According to hybrid DFT (HSE06), orthorhombic PtSn(NH₃)₄Cl₆ (No. 64) has a calculated band-gap energy of 3.26 eV.